1. RbVOBr2Cl2 [C2]: B1WC (remark: doubtful: it includes the strain energy of another functional's geometry) enthalpy of mixing ΔH_mix from the C2 end members RbVOBr4 and RbVOCl4 3.149 meV/atom
2. RbVOBrCl3 [P1]: WC (remark: doubtful: it includes the strain energy of another functional's geometry) enthalpy of mixing ΔH_mix from the C2 end members RbVOBr4 and RbVOCl4 1.397 meV/atom